ordered In0.75Ga0.25Sb (P-43m, #215) | DFT-PBEsol | mixing energy relative to InSb and GaSb in the F-43m structure: 9.203 meV/atom
CuAu-ordered InGaSb2 (P-4m2) | HSE06+D3(BJ) (remark: doubtful: it includes the strain energy of another functional's geometry) | mixing energy relative to InSb and GaSb in the F-43m structure: 16.70 meV/atom
ordered In0.25Ga0.75Sb (P-43m, #215) | DFT-PBE | mixing energy relative to InSb and GaSb in the F-43m structure: 12.83 meV/atom